PBEsol run on fcc nickel, hydrogen at an interstitial site (H_i), in the most stable geometry along its diffusion pathway finished: local moment on the solute = 0.0 μB, change in the total moment from the defect = -0.7 μB
RPBE run on face-centered cubic cobalt, substitutional silicon (SiCo) finished: local moment on the solute = -0.1 μB, change in the total moment from the defect = -3.2 μB
PBEsol run on silver (Fm-3m), substitutional cobalt (CoAg) finished: local moment on the solute = 1.7 μB, change in the total moment from the defect = 1.4 μB
PBEsol run on Cu (Fm-3m), Mn on Cu's site next to a vacancy of Cu, in the lowest form on its migration path finished: local moment on the solute = 3.5 μB, change in the total moment from the defect = 4.2 μB
PBEsol run on bcc iron (Im-3m), substitutional zirconium (ZrFe) finished: local moment on the solute = -0.3 μB, change in the total moment from the defect = -3.6 μB